DFT results

GeHf2 (I4/mcm), Li dopant on a Ge site, 1 in 8 by HSE06 hybrid DFT → substitution energy 3.24 eV
kesterite-type Cu2GeTe4Zn, Br dopant on a Te site, 1 in 16 by PET-MAD-S 1.6 (machine-learned potential) → substitution energy -0.03 eV
L12 Ir3V, Nb dopant on a vanadium site, 1 in 8 by DFT (PBEsol) → substitution energy -0.36 eV
CGaTa2 MAX phase (P63/mmc), Na dopant on a Ta site, 1 in 16 by DFT (PBEsol) → substitution energy 2.85 eV
FeSc3Si3 (C2/m), Ti dopant on a Sc site (10-fold site), 1 in 18 by r2SCAN+SOC (remark: doubtful: it includes the strain energy of another functional's geometry) → substitution energy 0.37 eV
N3TiVZr (P3m1), Ta dopant on a Zr site, 1 in 4 by rSCAN (remark: doubtful: it includes the strain energy of another functional's geometry) → substitution energy 1.36 eV
CoNb3S6 (P6322), Sn dopant on a Nb site (site 1 of 2), 1 in 12 by PET-OMat-S (machine-learned potential) → substitution energy 4.39 eV
Ba11Sr3 (C2/m), Ca dopant on a Sr site (12-fold site), 1 in 6 by DFT (PBEsol) → substitution energy 0.05 eV
Hf5Si3 (P63/mcm), Ru substituting for Si, 1 in 12 by r2SCAN+SOC (remark: doubtful: it includes the strain energy of another functional's geometry) → substitution energy 1.57 eV
Mo3N4Ta2W (P4mm), O dopant on a N site (site 2 of 4), 1 in 16 by r2SCAN meta-GGA → substitution energy -0.71 eV
AgAlTe2 (I-42d), Fe dopant on an Al site, 1 in 8 by MACE-MPA-0 (machine-learned potential) → substitution energy 1.52 eV
B2BaO7Sb2 (R32), Hf dopant on a Sb site, 1 in 8 by MACE-MPA-0+D3(BJ) (machine-learned potential) → substitution energy -3.85 eV